An O atom (bonded to 3 Ga at 1.85 to 1.93 Å) in amorphous Ga-Zn mixed oxide with a molar Ga-to-Zn ratio of 2:1 (melt-quench model no. 4, without defects) was studied in r²SCAN (remark: such values missed their lab check; a learned potential made the glass), where its nuclear quadrupole coupling constant C_Q of ¹⁷O equals 5.09 MHz and its electric-field-gradient (EFG) asymmetry η equals 0.66.
Within HSE06 on r²SCAN geometries, an O atom (bonded to 1 Ga and 3 Zn; 2.97 Å from the defect) at interstitial H (charge -1; as a hydroxyl; nearest metals Zn at 2.5 Å, In at 2.6 Å, Zn at 2.9 Å, In at 2.9 Å and Zn at 3.4 Å) in amorphous 1:1:4 indium-gallium-zinc oxide (remark: such values missed their lab check; a learned potential made the glass; metals trap two of the electrons, and in HSE06 such forms are almost never as stable as charge +1; includes a lasting rearrangement of the glass) is found to have a nuclear quadrupole coupling constant C_Q of ¹⁷O of 3.02 MHz.
Within binary-encounter-Bethe (BEB) theory on G0W0 levels//ωB97X-D3(BJ), gaseous AgF2 (name: silver difluoride) (remark: not checked against measurements) is found to have a total EI cross section (15 eV) of 0.330 Å², a total EI cross section (20 eV) of 1.68 Å², a total EI cross section (30 eV) of 3.94 Å², a total EI cross section (50 eV) of 6.22 Å², a total EI cross section (70 eV) of 7.10 Å² and a total EI cross section (100 eV) of 7.50 Å².
Within LAK ΔSCF on r²SCAN geometries, a Ga atom (neighbours O at 1.83, 1.84, 1.86 and 1.87 Å; nearest metal Ga at 2.88 Å; 2.1 Å from the defect) at an O vacancy (charge +2; the missing O was bonded to 4 Ga; nearest metals Ga at 2.0 Å, Ga at 2.1 Å, Ga at 2.3 Å, Ga at 2.4 Å and Ga at 3.6 Å) in amorphous Ga-Zn mixed oxide with a molar Ga-to-Zn ratio of 5:1 (remark: not checked against measurements; a learned potential made the glass; without the cell's charged background, about 0.2 eV higher per unit of positive charge) is found to have a Ga 2p core-level binding energy shift relative to the Ga average in the defect-free film of 0.57 eV.
The etch step (*Ge)(*GeH)2Ge(NH2) + H2O(g) → (*Ge)(*GeH)Ge(NH2)(OH) + *GeH2 (H2O breaking the Ge-Ge chain bond) on Ge(110):H (1 H per top Ge) (1.36 nm² slab model) was studied in r²SCAN+rVV10 (remark: its k-points omit Γ, so the gap may be too wide), where its computed initial thin-slab band gap including surface states equals 2.12 eV, its computed thin-slab energy gap at the reaction saddle point, taking surface states into account equals 2.00 eV and its computed thin-slab energy gap with the products still on the surface, taking surface states into account equals 2.06 eV.
An added O atom (bonded to 1 Zn at 1.88 Å, 1 Ga at 1.90 Å and 1 In at 2.01 Å; 1.8 Å into the amorphous InGaZnO4 from the interface) at interstitial O (charge -2; 1.8 Å into the amorphous InGaZnO4 from the interface) in a stack of bilayer of a-SiO₂ on top of a-InGaZnO₄ was studied in HSE06 (remark: one small model of the interface; includes a wider rearrangement of the stack), where its oxygen partial atomic charge (IAO scheme, ground state) equals -1.02 e.
Within rev-vdW-DF2, the S adatom on the ferromagnetic Ni(100) surface (lowest-energy site at a coverage of 1.8 S/nm²) is found to have a Δz of S from the topmost clean-surface atoms (positive outward) of 1.34 Å, a distance between S and the closest Ni atom of 2.19 Å, a Bader net atomic charge Q(S) of -0.45 e and a magnetic moment change of the slab of -1.2 μ_B.
Within optB88-vdW//rev-vdW-DF2, the reaction Al(CH3)2Cl* → Al(CH3)2* + Cl* on Al/Ni-terminated NiAl(110) precovered with 22.4 Ni per nm² (0.94 nm² cell) (remark: the same calculation in rev-vdW-DF2 missed its lab check on clean surfaces' barriers; an adsorbed state may be short-lived; the surface itself rearranges; the layer rearranges into a lower form than its reference; the layer rearranges into a higher form than its reference, and a lower one may exist) is found to have an ETS − E(separately adsorbed products) of 0.37 eV.
A Ga–Ga defect pair (Ga_Sb–Ga_Sb) in GaSb-I (ground-state structure at each charge state q) was studied in HSE06 (remark: the pair may not be bound; an unsure charge correction; not checked against measurements), where its V_rel (q = -3, EF = VBM) equals -12.5 Å³ and its Ω_rel for q = -3 with EF at the conduction-band minimum equals -86.1 Å³.
Within rev-vdW-DF2, an ordered monolayer of the carboxylic acid C9H18O2 (R-COOH → RCOO* + ½ H2, R = octyl) on unfunctionalized RuAl(110) (grafting density 5.32 molecules/nm², 2 per simulation cell) (remark: not checked against measurements; r2SCAN+rVV10's magnetism here may be an artefact) is found to have an average reaction energy per adsorbate (uncoated surface and gas as reference, negative = favourable) of -1.96 eV, a ΔE_rxn per unit area (vs uncoated surface + gas, negative if exothermic) of -10.4 eV/nm² and a work function of the bare surface of 4.95 eV.
Within PBEsol ΔSCF on r²SCAN+rVV10 geometries, a C atom (in C4H9S; bonded to 2 H, C and S) of reacted BuSH (split into C4H9S (on Zr) and H (on O)) on bare, unpassivated (1̄11) surface of the monoclinic polymorph of ZrO₂ (θ = 0.75 nm⁻²) (remark: its lab check passed, but had no case like this; other products may be lower) is found to have a binding energy Eb of the carbon 1s level with respect to the vacuum level of the surface without adsorbates (calibrated to one measured line) of 289.97 eV.
An ordered monolayer of the phosphonic acid C6H7O3P (R-PO(OH)2 → RPO3H* + H*, R = phenyl, H* on a surface anion) on bare wurtzite ZnO(10-10) (2.98 molecules per nm², 1 per cell) was studied in BEEF-vdW on rev-vdW-DF2 geometries (remark: this kind of calculation missed its lab check; such changes were mostly too negative), where its work function shift relative to the uncoated surface, from the vacuum potential step in the absence of band bending equals -0.60 eV.
the gas-phase protolysis MoO2(acac)2 + HI → MoO2(acac)I + Hacac (Hacac: acetylacetone (enol), acac: acetylacetonate) was studied in transition-state theory with Eckart tunneling on ωB97M-V//ωB97X-D3(BJ) (remark: this method missed its lab check on rates), where its decadic logarithm of the fraction of reactive collisions in the infinite-pressure limit at 100 °C equals -12.6, its decadic logarithm of the fraction of reactive collisions in the infinite-pressure limit at 200 °C equals -10.9, its decadic logarithm of the fraction of reactive collisions in the infinite-pressure limit at 300 °C equals -9.9 and its decadic logarithm of the fraction of reactive collisions in the infinite-pressure limit at 400 °C equals -9.1.
Within r²SCAN+rVV10, one Si atom on free-standing graphene with a six-carbon vacancy (one hexagon) functionalized with 6 F atoms, one per rim carbon (TS geometry for crossing the membrane) is found to have a perpendicular distance to the sheet mid-plane of 1.54 Å, a QTAIM charge of Si of 1.61 e, a magnetic moment on Si within the projector augmented-wave sphere of 0.00 μ_B, a distance d(Si–C) from the guest Si to the sheet's closest C of 1.87 Å, a distance d(Si–F) from the guest Si to the sheet's closest F of 1.91 Å and a max. atomic displacement (sheet) of 0.89 Å.
The band of the symmetric C-H stretch of CH2 bonded to N and Ru (mixed with the symmetric C-H stretch of CH3 bonded to N; one mode per cell) at the reacting site after the step NMe2* → MeN=CH2* + H* (earlier: NMe2 is adsorbed alone) on bare Ru(0001) (1.0 nm² cell) was studied in GGA-PBEsol (remark: such values missed their lab check in r2SCAN+rVV10; the product may have lower forms), where its harm. freq. equals 2873 1/cm.
Within ωB97M-V/SMD//B3LYP-D4 with no outer waters, [Pb(H₃SiO₄)₂(H₂O)₂]⁰(aq) (distorted seesaw, singlet, ligand bound by 2 O, protonated at O ×6; ligand, in any protonation state: silicate) is found to have an orbital energy of the HOMO of -10.184 eV, an energy of the lowest unoccupied molecular orbital (which may be diffuse) of 0.591 eV, a gas-to-solution transfer energy (continuum solvent model) of -202.6 kJ mol⁻¹ and a molecular dipole moment of 11.04 D.